Simulation summary

Compound; Theory; Energy relative to the starting structure [eV]
Si: the Si(001) surface with 3 P and 3 H added, and 2 Si removed, structure 47ea45; r2SCAN; -0.91